Simulation summary

Ga7AlN8 (Cm) by GFN1-xTB (tight binding) => volume per atom 12.9 Å^3/atom
GePb4S5 (I4, tetragonal) by r2SCAN => volume per atom 25.7 Å^3/atom
Y3Sc3Al2N8 (R3m), -1.5% uniaxial strain along [1-100] by HISS => computed smallest direct gap 2.347 eV, energy difference ΔE with respect to the unstrained lattice 2.550 meV per atom, uniaxial tensile stress (negative in compression) -4.764 GPa
Ti2Ir6B (Fm-3m) by r2SCAN => electronic DOS in a window of about ±0.2 eV centered on the Fermi energy 0.344 states/eV per atom
MgCdHg2Se4 (P3m1) by SOGGA => volume per atom 27.8 Å^3/atom
AlCaCl5 (C2/c, monoclinic) by HISS => computed band gap E_g 6.20 eV
SrVMnP2 (I-4m2) by rVV10 (remark: doubtful; without LO-TO splitting) => highest phonon wavenumber at q = 0 (without LO–TO splitting) 359 cm^-1
S3Se2Zn5 (R3m, rhombohedral), under uniaxial strain of -1.5% in the [0001] direction by PBEsol => volume per atom 20.3 Å^3/atom
CoCu2Pt2 (P-3m1, trigonal), under uniaxial strain of +2.4% in the [0001] direction by PBEsol => a 2.650 Å, c-axis lattice parameter 10.77 Å, calculated density 14.61 g/cc, average nearest-neighbour interatomic distance 2.595 Å, smallest first-neighbour distance of platinum 2.633 Å, maximum first-shell Pt–neighbour separation r_max 2.705 Å
HfTi7B4N4 (Cm) by PBEsol => enthalpy of formation -1.46 eV atom⁻¹
As7Ga2In2Sc3 (I4mm, tetragonal) by MACE-MPA-0 (machine-learned potential) => volume per atom 21.4 Å^3/atom
Co2RuSi5Ti (P3m1, trigonal) by PBEsol => volume per atom 13.9 Å^3/atom
MoO6TaV2 (R3, rhombohedral), (0001) biaxial strain, ε = -1.6% by r2SCAN (remark: doubtful) => volume per atom 10.6 Å^3/atom
hexagonal ditungsten trinitride by HSE06+D3(BJ) => volume per atom 10.7 Å^3/atom
Li3PO4 (trilithium phosphate) (I-42m, tetragonal) by PET-OMat-S (machine-learned potential) => wavenumber of the lowest-lying optical phonon at the Brillouin zone centre (negative if imaginary) 242.5 cm^-1
C5Si4Sn (R3m, rhombohedral) by PBEsol => enthalpy of formation 0.04 eV atom⁻¹